First-principles data

## TiO2 (Pnma), (001) surface, 9.0 Å film
Buckingham (force field) results
γ<sub>surf</sub>: 0.7 J m⁻²
experimental value: TiO2 (rutile, P42/mnm): mean surface energy = 2.2 J/m² (surface enthalpy)